Calculated properties

anisotropic Eliashberg theory in r²SCAN run on Ti3Te (#221) finished: anisotropic Migdal–Eliashberg critical temperature T_c calculated with r²SCAN = 9.0 K
anisotropic Eliashberg theory in r²SCAN run on TiNb4Cu (#129) finished: anisotropic Migdal–Eliashberg critical temperature T_c calculated with r²SCAN = 12.8 K